DFT results

When ordered W<sub>0.5</sub>Mo<sub>0.5</sub>N [P-3m1] (biaxially strained by +1.2% in the (0001) plane) is calculated with GGA-PBEsol, the strain normal to the (0001) plane is -0.755 %.
When rhombohedral V<sub>2</sub>O<sub>3</sub> (biaxially strained by +0.75% in the (0001) plane) is calculated with GGA-PBEsol, the strain normal to the (0001) plane is -0.718 %.
When BaCaSb<sub>4</sub>O<sub>12</sub> [P-31m] (biaxially strained by -0.8% in the (0001) plane) is calculated with GGA-PBEsol, the strain normal to the (0001) plane is 0.800 %.
We ran rev-vdW-DF2 on Sc<sub>2</sub>Ge<sub>2</sub>Te<sub>5</sub> [P-3m1] (biaxially strained by +1.6% in the (0001) plane) and found that its strain normal to the (0001) plane is -1.150 %.